Calculated properties

* B11 TiAg (space group P4/nmm): r2SCAN meta-GGA shear modulus 47 GPa, modulus of elasticity 124 GPa
* lutetium cobalt germanide (Lu₄CoGe₈) (space group Pmm2, #25): r2SCAN meta-GGA shear modulus 56 GPa, modulus of elasticity 138 GPa
* cadmium gallium selenide (Cd₃Ga₂Se₆) (space group R3, #146): r²SCAN+rVV10 shear modulus 15 GPa, modulus of elasticity 41 GPa
* BaN₁₀Si₇ (space group Pc, #7): r2SCAN meta-GGA shear modulus 112 GPa, modulus of elasticity 278 GPa
* aluminum vanadium oxide (Al₃VO₆) (space group R3, #146): r²SCAN+U shear modulus 124 GPa, modulus of elasticity 319 GPa
* LaOSbZn (space group P4/nmm, #129): r2SCAN meta-GGA shear modulus 27 GPa, modulus of elasticity 72 GPa
* Hg3In2Se6 (space group R3): r²SCAN+rVV10 shear modulus 13 GPa, modulus of elasticity 34 GPa
* intermetallic CaMn₄Al₈ (space group I4/mmm, #139): r2SCAN meta-GGA shear modulus 68 GPa, modulus of elasticity 160 GPa